Computed values

compound	case	theory	remark	ΔG_TS4 relative to the sum of the isolated reactants (H transfer, T = 25 °C) [kJ/mol]
aqueous-phase rupture of the Si–O linkage in Si(OH)F2-OSi(OH)3, a cluster mimicking SiO2, by a pair of HF molecules	3 further explicit waters, etchant at 1 mol/L, its parts already together, associative path	ωB97M-V/C-PCM//B3LYP-D4	this method missed its lab check; in ωB97M-V/SMD it lies below a neighboring minimum, so is no barrier from that side	1.5